{"formula": "YAG (Y3Al5O12)", "sg": "Ia-3d", "case": "Li on Al's site, on the 24d site with 4 O neighbours at a mean 1.77 Å", "xc": "HSE", "distance from the Li atom to its nearest neighbour, O (charge +3) [Å]": 1.77, "displacement of the Li atom from the lattice site (charge +3) [Å]": 1.46, "distance from the Li atom to its nearest neighbour, O (charge +1) [Å]": 1.75, "displacement of the Li atom from the lattice site (charge +1) [Å]": 0.74, "distance from the Li atom to its nearest neighbour, O (charge -2) [Å]": 1.92, "displacement of the Li atom from the lattice site (charge -2) [Å]": 0.01}
{"formula": "MgZnO2", "sg": "Pmc21", "case": "Li dopant on a Mg site (Li_Mg), atomically ordered alloy", "xc": "DD-RSH-CAM", "distance from the Li atom to its nearest neighbour, O (charge +1) [Å]": 1.87, "displacement of the Li atom from the lattice site (charge +1) [Å]": 0.30, "distance from the Li atom to its nearest neighbour, O (charge 0) [Å]": 1.90, "displacement of the Li atom from the lattice site (charge 0) [Å]": 0.38, "distance from the Li atom to its nearest neighbour, O (charge -1) [Å]": 1.99, "displacement of the Li atom from the lattice site (charge -1) [Å]": 0.02}